DFT results

Crystal; Symmetry; System; Functional; Remark; Result
CoAgSn4; P4/mmm; cell parameters taken from CoCuSn4; DFT-PBEsol; -; density of states within about 0.2 eV of the Fermi level 0.421 states/eV per atom
In4NP2As; R3m; pressure: 6 GPa; TM; -; density of states within about 0.2 eV of the Fermi level 0.080 states/eV per atom
TiNiSi4; P4/mmm; -; WC; -; density of states within about 0.2 eV of the Fermi level 0.367 states/eV per atom
LaAu2In2; I4/mmm; -; optB86b-vdW; -; density of states within about 0.2 eV of the Fermi level 0.542 states/eV per atom
VNi6Cd; P4/mmm; -; DFT (r2SCAN); -; density of states within about 0.2 eV of the Fermi level 0.872 states/eV per atom
Ti4IrAu; P4/mmm; cell parameters taken from Ti4IrCu; MS0; -; density of states within about 0.2 eV of the Fermi level 0.440 states/eV per atom
NbMoRuPt; Ama2; -; SG4; -; density of states within about 0.2 eV of the Fermi level 0.928 states/eV per atom
HfTiMoAu; P4mm; -; DFT-PBEsol; doubtful; density of states within about 0.2 eV of the Fermi level 0.759 states/eV per atom
WAl; P4/nmm; cell parameters taken from WSi; TPSS; -; "density of states within about 0.2 eV of the Fermi level 0.477 states/eV per atom; mean Fermi velocity 4.572 10⁵ m/s"
Y3Pd2Zn; P4/mmm; -; DFT (r2SCAN); -; "density of states within about 0.2 eV of the Fermi level 0.608 states/eV per atom; Drude plasma energy (mean over directions) 4.590 eV; Drude plasma energy (in the basal plane) 5.131 eV; Drude plasma energy (along c) 3.250 eV; resistivity times mean free path, ρλ (mean over directions) 12.81 10⁻¹⁶ Ω m²; resistivity times mean free path, ρλ (in the basal plane) 10.46 10⁻¹⁶ Ω m²"
dititanium nitride; P-3m1; sheared by +3.6% between the [11-20] and [1-100] axes; DFT-PBEsol; -; "density of states within about 0.2 eV of the Fermi level 1.057 states/eV per atom; mean Fermi velocity 2.135 10⁵ m/s; energy relative to the unstrained cell 7.175 meV/atom; shear stress 5.479 GPa"
XA-type Fe2CoSi; -; -; DFT-PBEsol; -; "density of states within about 0.2 eV of the Fermi level 0.416 states/eV per atom; mean Fermi velocity 4.035 10⁵ m/s; spin polarisation near the Fermi level 47.36 %; largest spin moment on one atom 2.623 μB"